MnU2N3 (Immm): calculated and measured properties

Density. Experiment gives 12.587 g/cm³ (from lattice constants). Calculations give 12.26 g/cm³ with r2SCAN meta-GGA.